{"compound": "Σ49 (9-14)[11-2] symmetric tilt grain boundary in bcc Ta", "method": "r2SCAN", "remark": "not checked against measurements; may depend on the cell's size", "Griffith work of fracture to the crystal's plain, relaxed surfaces [J m⁻²]": 4.24}
{"compound": "Σ37 (43-70) twin boundary in WC-type TaN", "method": "r2SCAN", "remark": "not checked against measurements", "Griffith work of fracture to the crystal's plain, relaxed surfaces [J m⁻²]": 4.49, "ideal work of cleavage of the bulk crystal on the GB planes [J m⁻²]": 6.69}
{"compound": "the (201) twin boundary in monoclinic HfO2", "method": "r2SCAN", "remark": "not checked against measurements", "Griffith work of fracture to the crystal's plain, relaxed surfaces [J m⁻²]": 1.71, "ideal work of cleavage of the bulk crystal on the GB planes [J m⁻²]": 3.30}
{"compound": "Σ51 (772)[1-10] symmetric tilt grain boundary in bcc W", "method": "r2SCAN", "remark": "not checked against measurements", "Griffith work of fracture to the crystal's plain, relaxed surfaces [J m⁻²]": 4.86, "ideal work of cleavage of the bulk crystal on the GB planes [J m⁻²]": 7.56}